First-principles data

compound; system; theory; remark; result
gas-phase dissociation SiH3(hfac) → SiH2(hfac) + H; hfac: hexafluoroacetylacetonato; r2SCAN-D4//ωB97X-D3(BJ); not checked against measurements; bond dissociation energy at 0 K 1.51 eV
the reaction CN* → C* + N* on Si-terminated ZrSi2(021) (axes c < a < b); -; optB88-vdW//rev-vdW-DF2; the same calculation in rev-vdW-DF2 missed its lab check; activation barrier from the adsorbed reactant 1.55 eV